| Formula | Symmetry | Method | Result |
|---|---|---|---|
| K$_{2}$CdSiTe$_{4}$ | I$\bar{4}$2m, tetragonal | PET-MAD-S 1.6 (machine-learned potential) | shear modulus (VRH average) 11.35 GPa; isotropic Young's modulus in the Voigt–Reuss–Hill (VRH) scheme 28.57 GPa; elastic modulus C$_{11}$ 31.53 GPa; elastic modulus C$_{12}$ 13.51 GPa; elastic modulus C$_{13}$ 8.76 GPa; elastic modulus C$_{33}$ 55.34 GPa |
| IrRhHgGa | F$\bar{4}$3m, cubic | PET-OMAD-S (machine-learned potential) | shear modulus (VRH average) 36.75 GPa; isotropic Young's modulus in the Voigt–Reuss–Hill (VRH) scheme 103.8 GPa; elastic modulus C$_{11}$ 240.2 GPa; elastic modulus C$_{12}$ 177.4 GPa; elastic modulus C$_{44}$ 40.82 GPa; ν (Hill average) 0.413 |
| Na$_{2}$Fe$_{2}$OTe$_{2}$ | I4/mmm, tetragonal | CHGNet 0.3.0 (machine-learned potential) | shear modulus (VRH average) 12.29 GPa; isotropic Young's modulus in the Voigt–Reuss–Hill (VRH) scheme 33.61 GPa; elastic modulus C$_{11}$ 85.82 GPa; elastic modulus C$_{12}$ 62.62 GPa; elastic modulus C$_{13}$ 24.81 GPa; elastic modulus C$_{33}$ 39.18 GPa |
| CaMgAl | Imma | SevenNet-0 (machine-learned potential) | shear modulus (VRH average) 18.07 GPa; isotropic Young's modulus in the Voigt–Reuss–Hill (VRH) scheme 47.46 GPa; ν (Hill average) 0.313; polycrystalline longitudinal sound velocity 5.658 km s⁻¹; aggregate shear-wave velocity V$_{S}$ 2.950 km s⁻¹; Debye temperature Θ$_{D}$ from the average sound velocity 339.0 K |
| Ti$_{2}$MoAl | P4/mmm, tetragonal | PET-OMAD-S (machine-learned potential) | shear modulus (VRH average) 53.02 GPa; isotropic Young's modulus in the Voigt–Reuss–Hill (VRH) scheme 140.3 GPa; elastic modulus C$_{11}$ 196.2 GPa; elastic modulus C$_{12}$ 118.5 GPa; elastic modulus C$_{13}$ 93.36 GPa; elastic modulus C$_{33}$ 192.7 GPa |
| LiCuC2 | P4/mmm | SevenNet-l3i5 (machine-learned potential) | shear modulus (VRH average) 24.98 GPa; isotropic Young's modulus in the Voigt–Reuss–Hill (VRH) scheme 65.45 GPa; elastic modulus C$_{11}$ 70.54 GPa; elastic modulus C$_{12}$ 26.32 GPa; elastic modulus C$_{13}$ -8.68 GPa; elastic modulus C$_{33}$ 490.3 GPa |
| Ga3BP4 | R3m | PET-OMat-S (machine-learned potential) | shear modulus (VRH average) 56.16 GPa; isotropic Young's modulus in the Voigt–Reuss–Hill (VRH) scheme 138.7 GPa; elastic modulus C$_{11}$ 161.2 GPa; elastic modulus C$_{12}$ 49.89 GPa; elastic modulus C$_{13}$ 39.90 GPa; elastic modulus C$_{33}$ 206.6 GPa |
| WPtCu | I4mm, tetragonal | MACE-MPA-0 (machine-learned potential) | shear modulus (VRH average) 89.76 GPa; isotropic Young's modulus in the Voigt–Reuss–Hill (VRH) scheme 237.7 GPa; elastic modulus C$_{11}$ 380.3 GPa; elastic modulus C$_{12}$ 188.3 GPa; elastic modulus C$_{13}$ 187.3 GPa; elastic modulus C$_{33}$ 227.7 GPa |
| AgPbSb | F-43m | r2SCAN meta-GGA | shear modulus (VRH average) 14.67 GPa; isotropic Young's modulus in the Voigt–Reuss–Hill (VRH) scheme 40.62 GPa; elastic modulus C$_{11}$ 92.54 GPa; elastic modulus C$_{12}$ 41.87 GPa; elastic modulus C$_{44}$ 10.00 GPa; ν (Hill average) 0.385 |
| B5N4P | I-4 | PET-MAD-S 1.6+D3(BJ) (machine-learned potential) | shear modulus (VRH average) 302.3 GPa; isotropic Young's modulus in the Voigt–Reuss–Hill (VRH) scheme 673.9 GPa; elastic modulus C$_{11}$ 658.5 GPa; elastic modulus C$_{12}$ 84.98 GPa; elastic modulus C$_{13}$ 130.3 GPa; elastic modulus C$_{33}$ 615.0 GPa |
| Sn3Si2Ge | Imm2 | GFN1-xTB (tight binding) | shear modulus (VRH average) 20.48 GPa; isotropic Young's modulus in the Voigt–Reuss–Hill (VRH) scheme 55.64 GPa; ν (Hill average) 0.358; empirically estimated Vickers hardness 3.093 GPa; polycrystalline longitudinal sound velocity 4.355 km s⁻¹; aggregate shear-wave velocity V$_{S}$ 2.047 km s⁻¹ |
| GeSn2Si | Cm | MACE-MPA-0 (machine-learned potential) | shear modulus (VRH average) 15.05 GPa; isotropic Young's modulus in the Voigt–Reuss–Hill (VRH) scheme 40.99 GPa; maximum zone-centre phonon frequency ω$_{max}$ of the modelled cell 306.7 cm^-1; mixing energy relative to GeSi$_{3}$ and GeSn$_{3}$ in the Cmme structure 73.04 meV atom⁻¹; ν (Hill average) 0.361; empirically estimated Vickers hardness 2.273 GPa |
| La$_{3}$Rh$_{2}$In$_{3}$ | P$\bar{6}$2m, hexagonal | PET-OMAD-S (machine-learned potential) | shear modulus (VRH average) 18.15 GPa; isotropic Young's modulus in the Voigt–Reuss–Hill (VRH) scheme 50.02 GPa; elastic modulus C$_{11}$ 89.41 GPa; elastic modulus C$_{12}$ 63.36 GPa; elastic modulus C$_{13}$ 57.50 GPa; elastic modulus C$_{33}$ 80.55 GPa |
| GaAl$_{4}$N$_{5}$ | Immm, orthorhombic | PET-OMat-S (machine-learned potential) | shear modulus (VRH average) 178.7 GPa; isotropic Young's modulus in the Voigt–Reuss–Hill (VRH) scheme 435.7 GPa; ν (Hill average) 0.219; polycrystalline longitudinal sound velocity 10.24 km s⁻¹; aggregate shear-wave velocity V$_{S}$ 6.142 km s⁻¹; Debye temperature Θ$_{D}$ from the average sound velocity 984.3 K |
| CaSc$_{2}$Te$_{3}$ | P$\bar{3}$m1, trigonal | SevenNet-l3i5 (machine-learned potential) | shear modulus (VRH average) 23.52 GPa; isotropic Young's modulus in the Voigt–Reuss–Hill (VRH) scheme 61.26 GPa; elastic modulus C$_{11}$ 79.92 GPa; elastic modulus C$_{12}$ 32.17 GPa; elastic modulus C$_{13}$ 40.77 GPa; elastic modulus C$_{33}$ 78.88 GPa |
| Rb$_{2}$Mg$_{2}$AsSb | P4mm, tetragonal | PET-OMat-S (machine-learned potential) | shear modulus (VRH average) 13.71 GPa; isotropic Young's modulus in the Voigt–Reuss–Hill (VRH) scheme 33.64 GPa; elastic modulus C$_{11}$ 49.98 GPa; elastic modulus C$_{12}$ 8.78 GPa; elastic modulus C$_{13}$ 11.76 GPa; elastic modulus C$_{33}$ 26.70 GPa |